Calculated properties

Task: estimate the r2SCAN result for K2Zr(IO3)6 (R-3, #148).
Answer: formation energy -0.95 eV per atom